Sb at the [001] Σ13 (320) symmetric tilt grain boundary in fcc Cu, one solute atom per 0.69 nm² by r²SCAN (remark: not checked against measurements) -> ΔE<sub>seg</sub>,FS from substitutional bulk Cu, minimum-energy site on either fracture surface, negative if bound -2.34 eV